With PBEsol on HSE06 geometries, we obtain for a C vacancy (charge +2; 5.6 Å into the 4H-SiC from the interface; nearest its centre are Si at 1.9 Å, Si at 2.0 Å and Si at 2.0 Å) in a stack of SiO2/4H-SiC(1-100) stack (remark: atoms' shifts narrowly missed their lab check; one small model of the interface) an initial-state Si 2p binding-energy shift caused by the defect (one atom 1.9 Å from the defect's centre) of 1.47 eV, an initial-state Si 2p binding-energy shift caused by the defect (mean over 2 atoms 2.0 Å from the defect's centre) of 1.44 eV, an initial-state Si 2p binding-energy shift caused by the defect (one atom 2.1 Å from the defect's centre) of 1.42 eV, an initial-state C 1s binding-energy shift caused by the defect (mean over 4 atoms 3.0 Å from the defect's centre) of 1.07 eV, an initial-state C 1s binding-energy shift caused by the defect (mean over 3 atoms 3.1 Å from the defect's centre, the lower in value of 2 sorts there) of 0.98 eV and an initial-state C 1s binding-energy shift caused by the defect (mean over 5 atoms 3.1 Å from the defect's centre, the higher in value of 2 sorts there) of 1.03 eV.